First-principles data

Task: estimate the DFT-PBEsol result for In₄GaAlAs₆ (P3m1, trigonal).
Answer: lowest optical phonon at the zone centre (negative if imaginary) 29.02 cm⁻¹, mean lattice thermal conductivity at 300 K 12.35 W/(m K), lattice thermal conductivity across the c axis at 300 K 13.78 W/(m K) and mean lattice thermal conductivity at 300 K with a single isotope of each element 12.38 W/(m K)

Task: estimate the DFT-PBEsol result for Cd₄Hg₂S₄TeSe (P1, triclinic) (+1.5% equibiaxial strain in (001)).
Answer: lowest optical phonon at the zone centre (negative if imaginary) 29.15 cm⁻¹

Task: estimate the MACE-MPA-0 (machine-learned potential) result for TiWGe₂Si₂ (C2, monoclinic).
Answer: lowest optical phonon at the zone centre (negative if imaginary) 107.5 cm⁻¹

Task: estimate the DFT-PBEsol result for Al₂In (Pmmn, orthorhombic).
Answer: lowest optical phonon at the zone centre (negative if imaginary) 32.10 cm⁻¹, electron-phonon coupling constant λ 0.822 and electrons' mean free path at 300 K 8.210 nm